Calculated properties

At the PBEsol level, ordered Si0.5Ge0.5 (P2_1) (-3% axial strain along [100] at fixed cross-section) shows a wavenumber of the lowest-lying optical phonon at the Brillouin zone centre (negative if imaginary) of 60.88 cm-1, an orientationally averaged electronic relative permittivity ε_r,∞ of 29.37 and a polarization-averaged long-wavelength refractive index of 5.420.
According to PET-OMat-S (machine-learned potential), the Zr-Ta-Mo compound ZrTa2Mo6 (P-31m) has a wavenumber of the lowest-lying optical phonon at the Brillouin zone centre (negative if imaginary) of 110.2 cm-1.
At the PET-OMat-S (machine-learned potential) level, the Mg-Pd-Tl compound Mg4PdTl (I422) shows a wavenumber of the lowest-lying optical phonon at the Brillouin zone centre (negative if imaginary) of 65.20 cm-1.
According to HSE06, ordered Cs0.5K0.5LiO (Cm) has a wavenumber of the lowest-lying optical phonon at the Brillouin zone centre (negative if imaginary) of 44.90 cm-1.
According to r2SCAN, SnSiC (Imm2) has a wavenumber of the lowest-lying optical phonon at the Brillouin zone centre (negative if imaginary) of 92.30 cm-1.
According to PBEsol, ordered Sn0.25Si0.75 (R-3m) ((0001)-plane biaxial strain: +3%, cell clamped out of plane) has a wavenumber of the lowest-lying optical phonon at the Brillouin zone centre (negative if imaginary) of 49.16 cm-1.
At the r2SCAN+D3(BJ) level, Ca4AsSbO (I4mm) shows a wavenumber of the lowest-lying optical phonon at the Brillouin zone centre (negative if imaginary) of 92.66 cm-1, an orientationally averaged electronic relative permittivity ε_r,∞ of 7.254 and a polarization-averaged long-wavelength refractive index of 2.693.
According to r2SCAN+rVV10, Zr2TiS3Se3 (R3) has a wavenumber of the lowest-lying optical phonon at the Brillouin zone centre (negative if imaginary) of 65.96 cm-1.
According to r2SCAN, GdCuO2 (P63/mmc) (-3% biaxial strain in the (0001) plane) has a wavenumber of the lowest-lying optical phonon at the Brillouin zone centre (negative if imaginary) of 29.29 cm-1.
According to r2SCAN, the Co-Zn compound CoZn3 (I4/mmm) (with the lattice vectors of CoPt3) has a wavenumber of the lowest-lying optical phonon at the Brillouin zone centre (negative if imaginary) of 105.9 cm-1.
At the LDA level, TiSn2Se6 (P-31m) (on the lattice of TiSn2S6) shows a wavenumber of the lowest-lying optical phonon at the Brillouin zone centre (negative if imaginary) of -34.30 cm-1.
According to PBEsol, MnCoNi4 (Pmm2) (at 5 GPa) has a wavenumber of the lowest-lying optical phonon at the Brillouin zone centre (negative if imaginary) of 110.0 cm-1.
According to PBEsol, Eu2Mg2SiGe (Pmc21) has a wavenumber of the lowest-lying optical phonon at the Brillouin zone centre (negative if imaginary) of 65.20 cm-1.
According to SevenNet-0 (machine-learned potential), SrLu2S2H4 (I4/mmm) has a wavenumber of the lowest-lying optical phonon at the Brillouin zone centre (negative if imaginary) of 55.11 cm-1.
At the r2SCAN level, NbRuSi (niobium ruthenium silicide) (P-6m2) shows a wavenumber of the lowest-lying optical phonon at the Brillouin zone centre (negative if imaginary) of 129.1 cm-1.
According to PBEsol, the V-Mn-Ga compound VMnGa2 (F-43m) has a wavenumber of the lowest-lying optical phonon at the Brillouin zone centre (negative if imaginary) of 143.5 cm-1.